## α-Al2O3 (space group R-3c), Cu on Al's site, neutral, 2 unpaired electrons, 1e20 defects/cm³, 300 K, relaxation-time approximation
r2SCAN + T-matrix and Boltzmann transport results
remark: this method missed its lab check; leaves out scattering by the defect's spin or reorientation
frequency below which phonons carry 50% of the heat: 4.5 THz
phonon mean free path (MFP) at which cumulative κ reaches 50% of the total: 56 nm

## wurtzite AlN (space group P63mc), K on Al's site, charge -2, no free-carrier scattering, 1e20 defects/cm³, 300 K, relaxation-time approximation
HSE06 (partly with r2SCAN force constants) + T-matrix and Boltzmann transport results
remark: the same calculation in r2SCAN missed its lab check on dopants that give free carriers; the defect's scattering is probably a little low
frequency below which phonons carry 50% of the heat: 3.3 THz
phonon mean free path (MFP) at which cumulative κ reaches 50% of the total: 130 nm